| Compound | Space group | System | Functional | Remark | Result |
|---|---|---|---|---|---|
| (111) facet of SrF2 | - | reaction SrBr* + F* → Sr vacancy + SrFBr(g) at a top Sr atom (originally bonded to 7 F), A = 1.29 nm² per surface cell | ωB97M-V//r2SCAN+rVV10 | not checked against measurements | E_des(etch product) 6.72 eV |
| perovskite cell of 8 CaTiO3 units with co-substitution of 1 Ca by La and 1 Ti by Sc | - | single SQS, zero stress, space group P1, pseudocubic axes with a ≤ b ≤ c | DFT-LDA | the same calculation in r2SCAN+rVV10 missed its lab check; the perovskite cell's tilts and polarity may come from its cation order; functionals disagree on how polar it is; the cell is polar, so this may be a frozen ferroelectric's response | soft phonon frequency for polarization along a 54 cm⁻¹; b-axis soft-mode frequency 54 cm⁻¹; soft-mode frequency along the c axis 54 cm⁻¹; soft-mode fraction of the ionic dielectric constant along a 0.19; soft-mode fraction of the ionic dielectric constant along b 0.22; fraction of the c-axis ionic permittivity due to the soft mode 0.33 |
| melt-quenched amorphous InGaZnO4 (quench rate 270 K/ps) | - | Ga atom (bonded to 4 O; to 5 O without the defect; 2.31 Å from the defect) at an O vacancy with one H 3.0 Å away (charge -1; as H on metal; the missing O was bonded to 1 In, 1 Ga and 1 Zn; the metals nearest to the vacant site are Zn at 1.6 Å, In at 2.0 Å, Ga at 2.5 Å, Zn at 3.1 Å and Zn at 3.5 Å) | HSE06 on r2SCAN geometries | such values missed their lab check; a learned potential made the glass; it may ionize in a larger cell; metals trap two of the electrons, and in HSE06 such forms are almost never as stable as charge +1; includes a lasting rearrangement of the glass | quadrupole interaction constant C_Q of the ⁷¹Ga nucleus 26.7 MHz |
| α-phase Ga2O3 (space group R-3c) with 6.25% of the Ga atoms replaced by Si (2.6×10²¹ cm⁻³) | - | periodic dopants in the neutral charge state, lattice vectors of the r2SCAN-relaxed undoped host, spin-orbit effects omitted | LAK on r2SCAN geometries | not checked against measurements | ε_F − ε_c 1.756 eV |
| amorphous oxide of In and Zn in the atomic ratio 2:1 | - | O atom (neighbours Zn at 2.17 Å (which has 5 O), In at 2.27 Å (5 O), In at 2.28 Å (5 O), In at 2.30 Å (5 O), In at 2.31 Å (6 O); 2.33 Å from the defect) at an O vacancy (charge 0; the missing O was bonded to 3 In; nearest metals In at 1.7 Å, In at 2.3 Å, In at 2.5 Å, In at 3.0 Å and In at 3.2 Å) | r²SCAN | such values missed their lab check; a learned potential made the glass; the structure isn't a minimum in HSE06 | nuclear quadrupole coupling constant C_Q of ¹⁷O 1.80 MHz; asymmetry parameter η of the electric field gradient tensor 0.85 |
| aqueous oxidation of the Ge-H bond of GeH2(GeH3)-H (a cluster model of germanium) by peracetic acid with HF | - | 1 mol dm⁻³ preassociated etchant, 3 further water molecules treated explicitly, oxidation in one elementary step | LC-ωPBE-D3(BJ)/SMD//B3LYP-D4 | this method missed its lab check; the change with temperature is unreliable; B3LYP-D4 and ωB97M-V disagree, so the saddle may be misplaced; ωB97M-V's barriers for Ge and SiGe are far above those from measured etch rates | log10 of the Eyring rate constant per bond (s⁻¹) at 80 °C and 1 M preassociated etchant -10.3 |
| As2Se3 | C2/m | Co interstitial, μ_i = μ_i(pure element) for every species | r2SCAN+rVV10 with HSE06 band edges | a lower state may be missing; not checked against measurements | ΔH_f (E_F = E_VBM + E_g/2) 0.48 eV; lowest-formation-energy charge state at midgap 1 e |
| Ga vacancy near the Al2O3/As-terminated In0.5Ga0.5As(001) interface | - | 8.3 Å into the In0.5Ga0.5As from interface 1, the upper As-terminated (001) face of In0.5Ga0.5As against Al2O3, at a site bonded to 4 As, Fermi level at the VBM of In0.5Ga0.5As, against α-Ga | HSE | one site in one model; not converged with the cell's size; a broken-symmetry spin state; a hybrid's energy for a metal is a doubtful reference; not checked against measurements | defect formation energy in charge state -1 4.17 eV |